{"formula": "tetragonal (P42/nmc) ZrO2 with N on 3.12% of the anion sites and compensating vacancies on 1.56% of the O sites", "case": "clamped to the polar phase's (111) plane at +2% biaxial strain, in its own lowest orientation, Zr32O61N2 cell", "xc": "r²SCAN", "remark": "not checked against measurements; the tetragonal cell is distorted, and is tetragonal only on average", "mean optical dielectric constant": 5.08}
{"formula": "amorphous In-Ga-O with In:Ga = 1:5", "case": "O vacancy holding two H (charge +1; as H2; the missing O was bonded to 3 Ga; nearest metals Ga at 2.2 Å, Ga at 2.2 Å, Ga at 2.5 Å, In at 3.5 Å and Ga at 3.7 Å)", "xc": "HSE06 on r²SCAN geometries", "remark": "not checked against measurements; a learned potential made the glass; it may ionize in a larger cell; this form is never the stable one in HSE06", "root-mean-square width of the entire electron spin resonance spectrum arising from indium, gallium and hydrogen hyperfine interactions [mT]": 64.3, "standard deviation of the full EPR spectrum due to In, Ga and H hyperfine splittings excluding the largest-contributing nucleus [mT]": 37.3, "spin-density participation ratio normalised to a cell of about 180 atoms": 0.048}
{"formula": "hydrogen-terminated silicon (110) with one Si-H bond per top-layer atom", "case": "etch step (*Si)SiF3 + HF(g) + HF(g) → *SiH + HF(g) + SiF4(g) (HF breaking the last Si-Si back bond, with a second HF as the proton's relay; once the site has reacted with 2 HF), simulation cell of 1.25 nm²", "xc": "rev-vdW-DF2//r²SCAN+rVV10", "remark": "r2SCAN+rVV10 missed its lab check on barriers", "Ea (from the adsorbed state) [eV]": 1.84, "E(TS) − E(separated reactants) [eV]": 1.25}
{"formula": "InGaZnO4 in the amorphous state", "case": "Ga atom (bonded to 4 O; 3.78 Å from the defect) at interstitial H (charge -1; as a hydroxyl; nearest metals In at 2.4 Å, Zn at 2.5 Å, Ga at 2.6 Å, Zn at 2.9 Å and In at 3.0 Å)", "xc": "r²SCAN", "remark": "not checked against measurements; a learned potential made the glass; the structure isn't a minimum in HSE06; it may ionize in a larger cell; metals trap two of the electrons, and in HSE06 such forms are almost never as stable as charge +1; without the cell's charged background, about 0.2 eV higher per unit of positive charge; with the core hole its sign may differ", "Ga 1s binding energy shift in the initial-state approximation, relative to the Ga mean in the pristine film [eV]": 0.11, "initial-state gallium 1s core-electron binding energy minus that of the same atom without the defect [eV]": 0.03}
{"formula": "Mo4/W(110)", "case": "unreacted with the surface", "xc": "PBEsol", "remark": "the same calculation in r2SCAN+rVV10 missed its lab check", "energy of the heaped or upright form less the flat-lying form [eV]": 2.45}
{"formula": "disordered RuO2 on Ru(0001) with an OH density of 3.8 nm⁻² (ruthenium native-oxide model)", "case": "reaction TiCl4 → TiCl3* + Cl*, A = 1.57 nm² per cell", "xc": "optB88-vdW//r²SCAN+rVV10", "remark": "not checked against measurements; a structure isn't fully relaxed; its electronic state is in doubt; one patch of a glass that a learned potential made; the reference surface relaxed to a lower form", "reaction energy with the products still adsorbed and the surface annealed, referenced to the separated reactants [eV]": -1.49}
{"formula": "bimolecular gas-phase exchange PtF6 + BH3 → PtHF5 + BH2F", "xc": "ωB97M-V//ωB97X-D3(BJ)", "remark": "not checked against measurements; a species has a lower, rearranged form; strong spin-orbit coupling is left out", "ΔH_rxn at 298 K [kJ/mol]": -259.9, "ΔrG(100 °C, 1 bar) [kJ/mol]": -280.2, "ΔrG(200 °C, 1 bar) [kJ/mol]": -285.3, "ΔrG(300 °C, 1 bar) [kJ/mol]": -290.3, "ΔrG(400 °C, 1 bar) [kJ/mol]": -295.2}
{"formula": "borophosphosilicate glass (BPSG) with 3 B and 2 P atoms per 14 Si atoms (Si28B6P4O75 cell)", "case": "reaction Si-O + NH3 → Si-NH2 + H-O of one molecule with one Si-O bond, at one 1.66 Å bond picked for a low transition state, with the attacked Si bonded to 4 O, and the leaving O to 1 P and 1 Si at an angle of 123° to the bond, before the molecule comes", "xc": "r²SCAN+rVV10", "remark": "the glass is a bond-switching model", "Bader charge on the attacked Si atom [e]": 3.26, "q_Bader(leaving O) [e]": -1.59}
{"formula": "gas-phase reaction NbCl4(OMe) → NbCl4 + OMe", "xc": "PBE0-D3(BJ)", "interatomic distance from niobium to the oxygen atom of the leaving ligand in the reactant [Å]": 1.835, "Wiberg-Mayer bond order to the leaving group (total)": 1.15, "k_rel (relaxed force constant) of the bond undergoing dissociation [N/m]": 441, "Bader charge of the leaving ligand in the reactant [e]": -0.42, "electronic dissociation energy to unrelaxed fragments [kJ/mol]": 398}
{"formula": "CCHCO/Ir(111) adsorption system", "xc": "rev-vdW-DF2", "total net Bader charge summed over the adsorbate atoms [e]": -0.49, "adsorbate-induced work function change, one adsorbate per 1.03 nm² [eV]": 0.05, "largest harmonic frequency of the adsorbed species [cm-1]": 3049}
{"formula": "HfZrO4", "sg": "P-1", "case": "interstitial Ti, an ordered alloy, with the pure elements as reservoirs", "xc": "r²SCAN with HSE06 band edges", "remark": "a lower state may be missing; not checked against measurements", "energy of defect formation with the Fermi level at the gap centre [eV]": -0.43, "stable charge state q at midgap EF [e]": 3}
{"formula": "the reaction Ru(cymene)(chd)* → Ru(cyclo[C(CH(CH3)2)CHCHC(CH2)CHCH])(chd)* + H* on Ru(0001) precovered with 5.0 H per nm²", "case": "1.59 nm² cell, chd: 1,3-cyclohexadiene, cymene: p-cymene", "xc": "harmonic transition-state theory on r²SCAN+rVV10//rev-vdW-DF2", "remark": "the same calculation in rev-vdW-DF2 missed its lab check on clean surfaces' barriers; the search may have missed a lower arrangement of the layer; any barrier to entering the layer is left out; may be too fast, as any rise to the separated fragments isn't counted", "log10 of the reactive sticking probability at 300 °C, assuming no blocking by the layer": 0.0}